{"compound": "6-layer stack of WS₂ in AbA BcB CaC AbA CaC AbA stacking", "system": "atomic planes listed from the bottom, A/B/C for anions and a/b/c for cations", "method": "HSE06 on r2SCAN+rVV10 geometries", "remark": "not checked against measurements", "VBM weight on layer 6 from the bottom [%]": 5, "K-point conduction-band minimum (CBM) measured from the upper-surface vacuum level [eV]": -3.945, "layer-projected weight of the conduction band minimum (CBM) on layer 1 from the bottom [%]": 100, "layer-projected weight of the conduction band minimum (CBM) on layer 2 from the bottom [%]": 0.00, "layer-projected weight of the conduction band minimum (CBM) on layer 3 from the bottom [%]": 0.00, "layer-projected weight of the conduction band minimum (CBM) on layer 4 from the bottom [%]": 0.00}